crystal; space group; system; theory; result
HgBeTe₂; I4̄2d; carriers: holes; PBEsol, with HSE06's band energies; "percentage of hole resistivity due to acoustic phonon scattering (rounded to the nearest 5%) 10 %; density of states effective mass m*d of holes from HSE06 bands 0.54 mₑ"
2H-MoSe₂; -; -; PBEsol, with HSE06's band energies; "percentage of hole resistivity due to acoustic phonon scattering (rounded to the nearest 5%) 60 %; hole momentum relaxation time 82 fs; c-axis hole mobility (tetragonal, trigonal or hexagonal crystal) 100 cm2/V·s; full-matrix-element hole mobility along the axis where it is largest 180 cm2/V·s; absolute value of the Seebeck coefficient S at p = 10¹⁸ cm⁻³ (p-type, same model) 440 μV K⁻¹; density of states effective mass m*d of holes from HSE06 bands 0.90 mₑ"
TlLaSe₂; R3̄m; carriers: holes; PBEsol, with HSE06's band energies; "percentage of hole resistivity due to acoustic phonon scattering (rounded to the nearest 5%) 0.00 %; density of states effective mass m*d of holes from HSE06 bands 0.32 mₑ"
CuAu₂TaTe₄; P4̄2m; carriers: holes; PBEsol, with HSE06's band energies; "percentage of hole resistivity due to acoustic phonon scattering (rounded to the nearest 5%) 15 %; density of states effective mass m*d of holes from HSE06 bands 0.38 mₑ"